DFT results

Formula  Theory  Conduction band offset of Bi2O3 with respect to Si [eV]
Si (100) with a Bi2O3 (10-1) overlayer  r2SCAN+rVV10 with HSE06 band edges  0.27